TiN (100), bare, reaction [C3H7O]* + MoO2Cl2 → Cl* + [C3H7O]MoO2Cl at a full inhibitor layer of isopropanol (bound by iPrOH → C3H7O* + ½ H2; 5.0 per nm²), less one molecule per cell,, cell footprint 1.78 nm², gas pressure set to 10 Pa | transition-state theory on r²SCAN+rVV10 (remark: not checked against measurements; in the adsorbed product the ligand only bridges to the surface; with estimated vibrations) | log k_b (base 10, backward reaction, s⁻¹) at 400 °C: 12.7 | Arrhenius activation energy for desorption of the gaseous product at 400 °C: 1.28 eV | log10 of the prefactor of desorption of the gaseous product in s⁻¹ at 400 °C: 20.5 | log10(k_des/s⁻¹) of the gaseous product at 400 °C: 10.9